First-principles data

| compound | space group | system | observed | theory | result |
|---|---|---|---|---|---|
| beta-GaS | P63/mmc | Cd substituting for Ga, 25% Cd | undoped GaS (P63/mmc): band gap = 2.5 eV | SCAN | calculated maximum gap around the Fermi energy 1.150 eV; calculated electronic gap between occupied and empty levels 0.000 eV |
| SnSi₂Ge₃ (112̄0) surface | P3m1, #156 | 8.2 Å film, hydrogen-capped | - | PET-OMAD-S (machine-learned potential) | surface energy referenced to the bulk and molecular H₂ 0.201 J/m² |
| SmScCo₄ | F4̄3m, #216 | - | - | DFT-r2SCAN | density of states within about 0.4 eV of the Fermi energy 1.955 states/eV per atom; spin polarisation near the Fermi level 28.97 %; maximum site-projected spin moment 5.091 Bohr magnetons |
| PtPb₄ | P4/nbm, #125 | - | a = 6.65, c = 5.97 Å (D1d) | DFT-PBEsol | a-axis lattice constant 6.714 angstrom; c lattice constant 5.886 angstrom; crystallographic density Dx 12.81 g/cm3; average nearest-neighbor distance 2.897 angstrom; minimum interatomic distance 2.897 angstrom |
| Mg4ZnO5 | C2/m | (100) surface, 17.2 Å film | - | DFT-PBEsol | ionization energy 4.32 eV |
| InSbSe3 | R3m | - | - | PBE+D3(BJ) | atomic volume 25.7 Å3/atom |
| PtPdNi₂Si₂ (112̄0) surface | P3m1, #156 | 7.7 Å film | - | DFT-PBEsol | density of states within about 0.2 eV of the Fermi energy 0.511 states/eV per atom |
| NbWS₂Te₂ | P3m1, #156 | substitutional As on the Te site (As_Te) (next to 3 W), 1 in 8 | - | PBE+D3(BJ) | a-axis lattice constant 3.385 angstrom; c lattice constant 12.74 angstrom; mean distance between the dopant and its 3 nearest neighbours 2.587 angstrom; change in average atomic volume -1.513 % |